GeO, sheet
functional: WC
CBM depth below vacuum: 3.51 eV

La$_2$Ag$_2$ZnCd (space group P$\bar{3}$m1)
functional: r2SCAN+rVV10
near-Fermi-level density of states (DOS, window half-width ≈ 0.4 eV): 0.691 states/eV per atom

SnZrO$_3$ (space group Amm2), -0.5% biaxial strain in the (010) plane
functional: DFT-PBEsol
V/N: 14.3 Å³/atom

Cs$_2$AgBiBr$_6$ double perovskite, at 1.5 GPa
functional: DFT (LDA)
V/N: 32.0 Å³/atom

C4H9N7 (space group P21/m), at 6 GPa
functional: HSEsol
remark: doubtful
m$_h$* (harmonic average over directions): 4.507 m_e

Cu$_2$CdGeS$_2$Te$_2$ (space group Fmm2)
functional: hybrid DFT (HSE06)
V/N: 24.3 Å³/atom

SrZrN$_2$ (space group I$\bar{4}$2d)
functional: DD-r2SCANH
theoretical E$_g$ (direct): 3.816 eV

Li7TaO6 (space group R3), +4.5% shear strain between [11-20] and [1-100]
functional: vdW-DF-C09
remark: doubtful
electron band mass: 2.25 m_e

ZrTaSTe$_3$ (space group P3m1), +3% biaxial strain in the (0001) plane
functional: rVV10
near-Fermi-level density of states (DOS, window half-width ≈ 0.2 eV): 0.716 states/eV per atom
energy difference ΔE with respect to the unstrained lattice: 13.47 meV atom⁻¹
mean in-plane stress (negative in compression): 2.625 GPa

C6H7NSe3 (space group P21/m)
functional: SG4
remark: doubtful
m$_h$* (harmonic average over directions): 1.248 m_e

C24H12B2N4S4 (space group P-1), at 1 GPa
functional: r2SCAN+D3(BJ)
longest C bond length in the first coordination shell: 1.432 Å
relative volume variation: -6.905 %

Cr₂N₄NbW (space group P3m1)
functional: hybrid DFT (HSE06)
theoretical VBM–CBM gap: 0.00 eV

Ca$_2$Ti$_2$S$_3$O$_3$ (space group Fmm2)
functional: DFT (r2SCAN)
remark: doubtful
electron band mass: 0.61 m_e

CoNi$_4$ (space group I4/m)
functional: DFT (LDA)
bulk elastic modulus: 258 GPa

Nb$_3$NiO$_8$ (space group Cm)
functional: r2SCAN+rVV10
V/N: 13.0 Å³/atom

NbRh7 (space group Fm-3m)
functional: MACE-MPA-0 (machine-learned potential)
G$_H$: 137.9 GPa
Young's modulus E in the Hill approximation: 354.8 GPa
elastic stiffness c11: 409.3 GPa
elastic stiffness c12: 210.1 GPa
elastic stiffness c44: 171.5 GPa
Poisson's ratio ν$_H$ in the Hill approximation: 0.286